We ran r2SCAN ΔSCF on r2SCAN+rVV10 geometries on a surface Cu atom (bonded to H and 9 Cu; level with the adsorbate-free surface's top heavy atom; one of 6 alike) beside the adsorbed product of the step SiH3* → SiH2* + H* (earlier: SiH4 dissociates at its bond to H) on clean Cu(111) surface (at a coverage of 1.14/nm²) (remark: its lab check passed, but had no case like this; the product may have lower forms) and found that its Cu 2p3/2 core-level binding energy relative to E_F (calibrated against one experimental peak) is 932.66 eV, its ΔBE(Cu 2p3/2) vs. the substrate peak is -0.14 eV, its initial-state contribution to the Cu 2p3/2 core-level shift relative to the substrate peak is -0.21 eV and its final-state contribution to the Cu 2p3/2 core-level shift relative to the substrate peak is 0.07 eV.